Calculated properties

GGA-PBEsol run on Ru₂PtNi(110) (Pmmm), d_slab = 6.5 Å finished: work function = 5.3 eV
GGA-PBEsol run on GaAlBi2 (P3m1), neutral Al interstitial, 36-atom cell (remark: doubtful) finished: electronic density of states near the Fermi level (within about 0.4 eV) = 0.149 states/eV per atom
GGA-PBE run on θ-Al2O3 (C2/m), neutral Al vacancy (6-fold site), 30-atom cell, Al-rich finished: defect formation energy = 12.2 eV
LDA run on NbAlN2 (P-3m1), (11-20) surface, 7.2 Å film finished: electronic density of states near the Fermi level (within about 0.2 eV) = 0.344 states/eV per atom
vdW-DF-cx run on BP (boron phosphide), thin film exposing the (110) face, about 10 Å thick, with nitrogen in place of the outermost phosphorus finished: CBM depth below vacuum = 4.3 eV
WC run on rutile vanadium dioxide (P4₂/mnm) finished: electronic density of states near the Fermi level (within about 0.2 eV) = 0.516 states/eV per atom, spin polarization around the Fermi energy = 93.14 %, largest single-site spin moment (m_max) = 0.826 μ_B
LDA run on C49 hafnium digermanide finished: electronic density of states near the Fermi level (within about 0.2 eV) = 0.265 states/eV per atom
GGA-PBEsol run on ordered Ge₁.₅Si₁.₅C (P3m1), neutral vacancy on the germanium sublattice (V(Ge)) (next to 1 C), supercell of 32 atoms finished: maximum host-atom displacement Δr_max = 0.491 angstrom